Calculated properties

Ba$_{3}$La$_{3}$YO$_{9}$ [R3]; HSE06 hybrid DFT; formation energy referenced to the R3 phases of Ba$_{3}$Y$_{4}$O$_{9}$ and Ba$_{3}$La$_{4}$O$_{9}$: 18.05 meV per atom
Ba3LaY3O9 [R3]; HSE06 hybrid DFT (remark: doubtful: the cell and its end members may not have kept one structure); formation energy referenced to the R3 phases of Ba$_{3}$Y$_{4}$O$_{9}$ and Ba$_{3}$La$_{4}$O$_{9}$: 3.457 meV per atom